Calculated properties

We ran HSE06 hybrid DFT on AgGaTe2 (space group #14) and found that its calculated bandgap energy is 1.30 eV. Measurements on AgGaTe2 (chalcopyrite, I-42d) find a band gap of 1.32 eV (298 K, direct).
When KCm2NbO6 (space group #12) is calculated with r2SCAN shifted to the HSE06 gap, the zero-frequency electronic refractive index is 2.02, the electronic dielectric constant is 4.09, the RI at 589 nm is 2.06, the birefringence Δn at long wavelengths is 0.015, the birefringence Δn at 589 nm is 0.018 and the Abbe's number is 35.
When CaPd4AuSn2 (space group #166) is calculated with r2SCAN meta-GGA, the abs. cross section per particle volume (small sphere in water, 400–700 nm) is 23 μm²/μm³ and the abs. cross section per particle volume (small sphere in water, 700–1350 nm) is 6.4 μm²/μm³.
We ran r2SCAN+rVV10 on Cs4Pa3US12 (space group #229) and found that its calculated bandgap energy is 1.11 eV.
We ran r2SCAN meta-GGA on the 121Sb Mössbauer effect in TaSbO4 (space group #52) and found that its Sb isomer shift relative to InSb is -5.60 mm/s, its Mössbauer quadrupole coupling of antimony is 14.79 mm/s, its principal EFG component Vzz at the Sb site is -33.7 ×10²¹ V/m² and its asymmetry parameter η of the Sb EFG tensor is 0.36.
We ran r2SCAN+U on MnRhO4 (space group #14) and found that its Bader partial charge averaged over Mn sites is 2.05 e, its Bader partial charge averaged over Rh sites is 1.73 e and its Bader partial charge averaged over O sites is -0.94 e.
We ran r2SCAN meta-GGA on TaPd2Au2 (space group #12) and found that its free-carrier plasma frequency is 3.69 eV, its √⟨v_F²⟩ is 5.21 ×10⁵ m/s, its resistivity–mean free path product (ρλ) is 19.9 ×10⁻¹⁶ Ω m², its smallest principal plasma frequency is 3.32 eV, its ħω_p (max) is 4.08 eV and its ρ0λ along the best axis is 16.6 ×10⁻¹⁶ Ω m².
When Tl2HgReCl8 (space group P-1) is calculated with r2SCAN+rVV10, the energy offset ΔE to the next same-spin valence band is 0.06 eV.